dried amorphous SiO2, with strained, exposed Si and 1.4 free OH per nm², reaction SiH4 → SiH3* + H* (opening one of the surface's Si-O bonds), 1.45 nm² cell; ωB97M-V//r²SCAN+rVV10 with a CCSD(T) cluster correction (remark: r2SCAN+rVV10 missed its lab check on barriers; one patch of a glass that a learned potential made; the slab has a lower form); energy of the transition state with respect to the separated reactants 0.16 eV